Calculated properties

At the DFT (PBEsol) level, Nb2MoZn in P4/mmm (-2.25% uniaxial strain along [110], other dimensions held) (remark: doubtful) shows a mean Fermi velocity of 4.264 10⁵ m/s.
According to TM, PdPtS<sub>2</sub> in I4<sub>1</sub>22 has an energy of formation of -0.33 eV per atom.
At the DFT (r2SCAN) level, CuRhAl<sub>2</sub> in P4/mmm shows a density of states within about 0.4 eV of the Fermi level of 0.344 states/eV per atom and a highest zone-centre vibration of the computed cell of 345.1 cm⁻¹.
According to DFT (PBEsol), Nb<sub>2</sub>GaC in R-3m has a volume of 14.3 Å³ per atom.